Computed values

We ran PBE on TaVO5 (Pm) and found that its lattice constant a is 3.839 Å, its lattice constant b is 3.679 Å, its lattice constant c is 6.583 Å, its density is 5.735 g/cm³, its mean distance to the nearest neighbour is 1.827 Å and its β of the conventional cell is 103.7 °.